Computed values

Compound & Space group & Case & Method & Result \\
\hline
wurtzite GaN & P63mc & W on Ga's site, charge +2, spin 1/2, about Cs symmetry, nucleus: Ga with 4 N at 1.91 to 2.06 Å, 3.2 Å from the atom with the most spin, mean of 2 alike & HSE06 & quadrupole coupling eQVzz/h of ⁶⁹Ga 37.0 MHz; field-gradient asymmetry η 0.25; net spin on the atom (in its Voronoi cell) 0.004 electrons; net s spin on the atom (in its PAW sphere) 0.002 electrons; net p spin on the atom (in its PAW sphere) 0.002 electrons \\
beta-gallium(III) oxide & - & Mg-C pair (Mg$_{\mathrm{Ga}}$–C$_{\mathrm{O}}$), charge 0, spin 1/2, on the O site with 3 Ga at a mean 1.91 Å and the Ga site with 6 O at a mean 2.00 Å, about C1 symmetry, nucleus: Ga with 5 O at 1.97 to 2.08 Å and 1 C at 2.02 Å, 2.02 Å from the atom with the most spin & DD-PBE0 on HSE06 geometries & quadrupole coupling eQVzz/h of ⁶⁹Ga -31.7 MHz; net spin on the atom (in its Voronoi cell) 0.009 electrons \\